First-principles data

Q: What does r2SCAN ΔSCF on r2SCAN+rVV10 geometries give for a P atom (in C4H10O3P; bonded to 3 O and C) of reacted BuPO3H2 (split into C4H10O3P (on Hf) and H (on O)) on amorphous HfO₂ surface with OH at an areal density of 6.7 nm⁻² (surface coverage 0.42 nm⁻²) (remark: its lab check passed, but had no case like this; one small patch, and a learned potential made the glass; other products may be lower)?
A: The binding energy Eb of the phosphorus 2p3/2 level with respect to the vacuum level of the surface without adsorbates (calibrated to one measured line) is 137.52 eV.

Task: estimate the optB88-vdW on rev-vdW-DF2 geometries result for an ordered monolayer of the carboxylic acid C5H10O2 (R-COOH → RCOO* + ½ H2, R = butyl) on bare (110) surface of RuAl (packing density 5.32 molecules/nm², 2 per supercell) (remark: this kind of calculation missed its lab check; r2SCAN+rVV10's magnetism here may be an artefact; such changes were mostly too negative; noisy by about 0.05 eV).
Answer: work function change upon coating -1.54 eV